Simulation summary

[r2SCAN on HSE06 geometries] wurtzite aluminum nitride (P63mc, hexagonal), pair made of a B substitutional on Al and a Ca substitutional on Al, charge 0, spin 1/2, about Cs symmetry, nucleus: N with 4 Al at 1.87 to 1.89 Å, 2.9 Å from the atom with the most spin, mean of 2 alike: quadrupole coupling eQVzz/h of ¹⁴N = -0.27 MHz, net spin on the atom (in its Voronoi cell) = 0.048 electrons